DFT results

Compound; Functional; Remark; Result
the gas-phase reaction ZrCp2(NH2)2 → ZrCp2(NH2) + NH2; ωB97M(2)//PBE0-D3(BJ); not checked against measurements; bond dissociation enthalpy at 298 K 339.9 kJ/mol
gas-phase reaction ZrF(OH)3 → Zr(OH)3 + F; PBE0-D3(BJ); not checked against measurements; "bond dissociation enthalpy at 298 K 632.6 kJ/mol; reaction entropy at 298 K and 1 bar 131 J/(mol K)"
gas-phase reaction SiMe3(OH) → SiMe3 + OH; ωB97M-V//PBE0-D3(BJ); not checked against measurements; "bond dissociation enthalpy at 298 K 550.5 kJ/mol; Gibbs energy of reaction at 298 K and 1 bar 506 kJ/mol; Gibbs energy of reaction at 500 K and 1 bar 475 kJ/mol; Gibbs energy of reaction at 700 K and 1 bar 445 kJ/mol"
gas-phase reaction PH2(SiMe3) → PH2 + SiMe3; ωB97M-V//PBE0-D3(BJ); -; "bond dissociation enthalpy at 298 K 322.6 kJ/mol; Gibbs energy of reaction at 298 K and 1 bar 275 kJ/mol; Gibbs energy of reaction at 500 K and 1 bar 243 kJ/mol; Gibbs energy of reaction at 700 K and 1 bar 212 kJ/mol"
gas-phase reaction Ba(OEt)2 → Ba(OEt) + OEt; PBE0-D3(BJ); not checked against measurements; "bond dissociation enthalpy at 298 K 364.0 kJ/mol; reaction entropy at 298 K and 1 bar 159 J/(mol K)"